Mo1 O6 Sb1 Sr1 (P-31c)
functional: r²SCAN+U
O 2p PDOS per atom integrated over occupied states: 5.0
O 2p-band center vs. VBM (occupied states): -3.55 eV